PET-MAD-S 1.6 (machine-learned potential) predicts that trigonal titanium niobium aluminum carbide TiNb3Al2C2 in P3m1 (biaxially strained by +1.2% in the (0001) plane) has a strain energy per atom of 3.792 meV atom⁻¹ and a mean biaxial stress (tension positive) of 3.506 GPa. PBEsol predicts that monoclinic yttrium scandium nitride Y2Sc3N5 in C2/m (biaxially strained by -0.75% in the (001) plane) has a strain energy per atom of 2.014 meV atom⁻¹ and a mean biaxial stress (tension positive) of -3.301 GPa. MACE-MPA-0 (machine-learned potential) predicts that tetragonal copper manganese antimonide CuMnSb in I-4m2 (biaxially strained by -1% in the (001) plane) has a strain energy per atom of 1.042 meV atom⁻¹ and a mean biaxial stress (tension positive) of -0.878 GPa. LDA predicts that hexagonal ordered W0.25Mo0.75Te2 in P-6m2 (uniaxially strained by -3% along [11-20]) has a strain energy per atom of 10.04 meV atom⁻¹ and a uniaxial stress (tension positive) of -4.583 GPa. GFN1-xTB (tight binding) predicts that wurtzite gallium mononitride (biaxially strained by +1.6% in the (10-10) plane) has a strain energy per atom of 4.025 meV atom⁻¹ and a mean biaxial stress (tension positive) of 3.041 GPa. PET-MAD-S 1.6+D3(BJ) (machine-learned potential) predicts that tetragonal gallium scandium aluminum nitride GaSc4Al2N7 in I4mm (biaxially strained by +2.25% in the (110) plane) has a strain energy per atom of 13.71 meV atom⁻¹ and a mean biaxial stress (tension positive) of 9.082 GPa. PBEsol gives Ba2CaB2O6 in C2/m (-1% biaxial strain in the (001) plane) a strain energy per atom of 1.913 meV atom⁻¹ and a mean biaxial stress (tension positive) of -2.107 GPa. PBE predicts that rock-salt stannous selenide in Fm-3m (uniaxially strained by -0.75% along [001]) has a strain energy per atom of 0.608 meV atom⁻¹ and a uniaxial stress (tension positive) of -0.949 GPa. PET-OMat-S (machine-learned potential) gives wurtzite beryllium monoxide in P63mc (strained +2.25% in shear between [0001] and [11-20]) a strain energy per atom of 1.400 meV atom⁻¹ and a shear component of the stress tensor of 2.841 GPa. SevenNet-0 (machine-learned potential) predicts that orthorhombic platinum palladium silicide PtPd5Si3 in Amm2 (+2.25% strain along the [001] axis, no transverse cell relaxation) has a strain energy per atom of 4.698 meV atom⁻¹ and a uniaxial stress (tension positive) of 4.412 GPa. PBEsol gives Sc2GaAl3N6 in Cm (+1% uniaxial strain along [001]) a strain energy per atom of 0.722 meV atom⁻¹ and a uniaxial stress (tension positive) of 2.052 GPa. PET-OMat-S (machine-learned potential) predicts that V2WCN2 in Amm2 (+4.5% biaxial strain in the (001) plane, other dimensions held) has a strain energy per atom of 94.33 meV atom⁻¹ and a mean biaxial stress (tension positive) of 32.61 GPa. PBE gives tetragonal intermetallic HfAgGa2 in P4/mmm (biaxially strained by -1.5% in the (001) plane) (remark: doubtful) a strain energy per atom of 4.861 meV atom⁻¹. LDA gives orthorhombic tungsten rhenium oxide W2ReO9 in Cmmm (uniaxially strained by -0.75% along [100]) a strain energy per atom of 0.524 meV atom⁻¹ and a uniaxial stress (tension positive) of -1.652 GPa. PBE gives rhombohedral ordered Cd0.6Zn0.4O in R-3m (uniaxially strained by -1% along [0001]) a strain energy per atom of 0.601 meV atom⁻¹ and a uniaxial stress (tension positive) of -1.571 GPa. PET-OMat-S (machine-learned potential) predicts that tetragonal barium scandium niobium oxide Ba2ScNbO6 in P4/mmm (+3% strain along the [110] axis, no transverse cell relaxation) has a strain energy per atom of 10.32 meV atom⁻¹ and a uniaxial stress (tension positive) of 7.375 GPa. PET-MAD-S 1.6 (machine-learned potential) predicts that W3Mo in R-3m (+3.6% biaxial strain in the (11-20) plane, other dimensions held) has a strain energy per atom of 62.95 meV atom⁻¹ and a mean biaxial stress (tension positive) of 16.55 GPa. PBEsol gives TaAl in P4/mmm (+2% uniaxial strain along [001], other dimensions held) a strain energy per atom of 4.746 meV atom⁻¹ and a uniaxial stress (tension positive) of 4.839 GPa. PET-OMat-S (machine-learned potential) gives MnFeCoNi5 in Pmm2 (+3.6% biaxial strain in the (001) plane) a strain energy per atom of 15.51 meV atom⁻¹ and a mean biaxial stress (tension positive) of 5.864 GPa. PBEsol gives BaTiO3 in Amm2 (-2.4% biaxial strain in the (001) plane) a strain energy per atom of 17.77 meV atom⁻¹ and a mean biaxial stress (tension positive) of -9.369 GPa. SevenNet-l3i5 (machine-learned potential) gives orthorhombic ordered Si0.1Ge0.9 in Imm2 ((100) in-plane biaxial strain of -1.5%, no out-of-plane cell relaxation) a strain energy per atom of 5.212 meV atom⁻¹ and a mean biaxial stress (tension positive) of -2.485 GPa. PBEsol predicts that orthorhombic ordered ZnSe0.2Te0.8 in Imm2 (biaxially strained by +1.5% in the (001) plane) has a strain energy per atom of 2.192 meV atom⁻¹ and a mean biaxial stress (tension positive) of 0.986 GPa. PBEsol predicts that Sc2Ge2O7 in Fd-3m (+0.8% biaxial strain in the (111) plane) has a strain energy per atom of 1.512 meV atom⁻¹ and a mean biaxial stress (tension positive) of 3.196 GPa. MACE-MPA-0 (machine-learned potential) predicts that tetragonal intermetallic AgCoAl in I4mm (biaxially strained by +4.5% in the (001) plane) has a strain energy per atom of 16.80 meV atom⁻¹ and a mean biaxial stress (tension positive) of 3.987 GPa. PET-OMAD-S (machine-learned potential) predicts that monoclinic AlGeSiO6 in P2 (biaxially strained by -1.6% in the (001) plane) has a strain energy per atom of 2.161 meV atom⁻¹ and a mean biaxial stress (tension positive) of -1.399 GPa. LDA gives a sheet of BiSbSe3 (-1% uniaxial strain along a shortest lattice vector) a strain energy per atom of 0.600 meV atom⁻¹ and a uniaxial stress (tension positive) of -0.679 N/m. PBEsol gives tetragonal RbH8InN4 in P4/n ((001) in-plane biaxial strain of +1.5%, no out-of-plane cell relaxation) a strain energy per atom of -0.221 meV atom⁻¹ and a mean biaxial stress (tension positive) of 0.088 GPa. r2SCAN gives tetragonal potassium magnesium hydride K2MgH4 in I4/mmm (biaxially strained by +3.6% in the (001) plane) a strain energy per atom of 6.684 meV atom⁻¹ and a mean biaxial stress (tension positive) of 1.776 GPa. GFN1-xTB (tight binding) gives cubic ordered Sn0.125Si0.875 in P-43m (biaxially strained by -0.5% in the (001) plane) a strain energy per atom of 0.424 meV atom⁻¹ and a mean biaxial stress (tension positive) of -0.602 GPa. r2SCAN gives rhombohedral Zn2AsBr in R3m (uniaxially strained by +1.5% along [11-20]) a strain energy per atom of 1.078 meV atom⁻¹ and a uniaxial stress (tension positive) of 0.925 GPa. PET-OMAD-S (machine-learned potential) predicts that trigonal Hg4SSeTe2 in P3m1 (uniaxially strained by +0.8% along [0001]) has a strain energy per atom of 0.389 meV atom⁻¹ and a uniaxial stress (tension positive) of 0.490 GPa. MACE-MPA-0 (machine-learned potential) gives a sheet of ZnO (+0.75% biaxial strain in its plane) a strain energy per atom of 2.235 meV atom⁻¹ and a mean in-plane 2D stress (positive = tensile) of 1.135 N/m.